DFT results

LDA on r2SCAN+rVV10 geometries run on shorted metal-ferroelectric-metal structure of Pca2_1 Hf0.5Zr0.5O2(001) with Mo(110) as top and bottom electrodes, 8 cation planes thick, ordered alloy, bcc Mo strained to fit the film, abrupt single-domain model, polarization counted from cubic fluorite, polarized from bottom to top, with one added H atom between cation planes 1 and 2 from the bottom, one per 79 Å², neutral cell (remark: not checked against measurements) finished: formation energy of the added H, relative to H2 at 0 K, uncorrected = 0.48 eV
spin-polarized r2SCAN+rVV10 on geometries relaxed without spin run on a shorted capacitor of wurtzite Al0.67Sc0.33N (0001) between Pt(111) electrodes, 8 cation planes thick, ordered alloy with zigzag chains of the rarer cation, fcc Pt strained to fit the film, abrupt single-domain model, polarized from bottom to top, with one added H atom in the layer of cation plane 6 from the bottom, one per 55 Å², neutral cell (remark: not checked against measurements) finished: formation energy of the added H, relative to H2 at 0 K, uncorrected = 0.40 eV
LDA on r2SCAN+rVV10 geometries run on a shorted capacitor of polar (Pca21) Hf0.5Zr0.5O2 (001) between Ti-ended TiN(111) electrodes, 8 cation planes thick, ordered alloy, rock-salt TiN strained to fit the film, abrupt single-domain model, polarization counted from cubic fluorite, polarized from bottom to top, with one added H atom in the top electrode, one per 79 Å², neutral cell (remark: not checked against measurements; the film became distorted at an interface) finished: formation energy of the added H, relative to H2 at 0 K, uncorrected = 1.75 eV
PBEsol on r2SCAN+rVV10 geometries run on shorted metal-ferroelectric-metal structure of Pca2_1 Hf0.5Zr0.5O2(001) with W(110) as top and bottom electrodes, 8 cation planes thick, ordered alloy, bcc W strained to fit the film, abrupt single-domain model, polarization counted from cubic fluorite, polarized from bottom to top, with one added H atom between cation planes 1 and 2 from the bottom, one per 79 Å², neutral cell (remark: not checked against measurements) finished: formation energy of the added H, relative to H2 at 0 K, uncorrected = 0.76 eV